PbSnTe2 (space group R-3m, #166) (temperature: 600, bands: hse06, doping: 19) was studied in Boltzmann transport at a constant relaxation time (r2SCAN's bands fitted to HSE06's, with spin-orbit coupling), where its Seebeck coefficient at 600 K and an electron concentration of 10¹⁹ cm⁻³ in the constant relaxation time approximation equals -161 uV/K, its conductivity mass of electrons (n = 10¹⁹ cm⁻³, T = 600 K) equals 0.09 m₀, its Fermi surface complexity factor at an electron concentration of 10¹⁹ cm⁻³ and 600 K equals 3.7, its power factor S²σ at optimal electron doping at 600 K for a relaxation time of 10 fs equals 25.0 μW/(cm K²), its maximum n-type power factor along the best axis at 600 K (τ = 10 fs) equals 25.4 μW/(cm K²) and its ratio of the maximum n-type power factor along the best axis to the worst-axis power factor at the same carrier concentration and 600 K equals 1.0.